Simulation summary

CsNaHgF6 (P312) by r2SCAN (remark: doubtful: it includes the strain energy of another functional's geometry) → formation energy -1.88 eV per atom
Sr4LiAg3Te4F4 (I-42m) by PET-MAD-S 1.6 (machine-learned potential) → formation energy -2.28 eV per atom
MnTe2S6 (C2/m) by rVV10 → formation energy -0.23 eV per atom
SnGeAs4Te8 (C2/m) by BEEF-vdW → formation energy -0.03 eV per atom
CaLaAgSe3 (P2_1/m) by HSE06 → formation energy -1.68 eV per atom
Sc4Co2Au (R-3m) by WC (remark: doubtful: it includes the strain energy of another functional's geometry) → formation energy -0.39 eV per atom
ordered In0.8Al0.2P0.8Sb0.2 (Imm2) by r2SCAN+D4+SOC (remark: doubtful: it includes the strain energy of another functional's geometry) → formation energy -0.36 eV per atom
La3RhAl3Sn2 (P-62m) by SevenNet-0 (machine-learned potential) → formation energy -0.76 eV per atom
Ba3CaMg (Cmcm) by SCAN+rVV10 (remark: doubtful: it includes the strain energy of another functional's geometry) → formation energy 0.05 eV per atom
CuMn2Sn2 (Pmma) by TM (remark: doubtful: it includes the strain energy of another functional's geometry) → formation energy -0.03 eV per atom
ZrCoHg (P-62m) by HSE06 (remark: doubtful) → formation energy -0.13 eV per atom
CsI2 (C2/m) by r2SCAN → formation energy -1.37 eV per atom
Sr3AlO (Pm-3m) by PBEsol+D3 → formation energy -1.22 eV per atom
MgRhSb (F-43m) by r2SCAN-L (remark: doubtful: it includes the strain energy of another functional's geometry) → formation energy -0.51 eV per atom
Y4SiPSe2 (P2/m) by revTPSS (remark: doubtful: it includes the strain energy of another functional's geometry) → formation energy -1.70 eV per atom
Ca4LaY3Ir4Zn4 (C2) by HSE06 → formation energy -0.50 eV per atom